First-principles data

[r²SCAN+rVV10] AgS2IO8 (space group C2/m): average QTAIM charge of Ag = 0.80 e, average QTAIM charge of S = 4.00 e, average QTAIM charge of I = 1.74 e, average QTAIM charge of O = -1.32 e
[DFT (r2SCAN)] ZrNiRhAl (space group F-43m): average QTAIM charge of Zr = 1.62 e, average QTAIM charge of Ni = -0.88 e, average QTAIM charge of Rh = -2.09 e, average QTAIM charge of Al = 1.35 e
[r²SCAN+rVV10] LaY2Te3 (space group P-3m1): average QTAIM charge of La = 1.42 e, average QTAIM charge of Y = 1.66 e, average QTAIM charge of Te = -1.58 e
[DFT (r2SCAN)] Ta4FeRh (space group P4/mcc): average QTAIM charge of Ta = 0.69 e, average QTAIM charge of Fe = -1.28 e, average QTAIM charge of Rh = -1.50 e
[r²SCAN+rVV10] C11H14N2O3 (space group P1): average QTAIM charge of C = 0.36 e, average QTAIM charge of H = 0.09 e, average QTAIM charge of O = -1.19 e, average QTAIM charge of N = -0.85 e
[DFT (r2SCAN)] SmAuPb (space group P63/mmc): average QTAIM charge of Sm = 1.57 e, average QTAIM charge of Au = -1.07 e, average QTAIM charge of Pb = -0.50 e
[r²SCAN+U] Fr3NpF7 (space group Cm): average QTAIM charge of Fr = 0.94 e, average QTAIM charge of Np = 2.81 e, average QTAIM charge of F = -0.80 e
[DFT (r2SCAN)] TmCuS2 (space group Pnma): average QTAIM charge of Tm = 1.96 e, average QTAIM charge of Cu = 0.49 e, average QTAIM charge of S = -1.23 e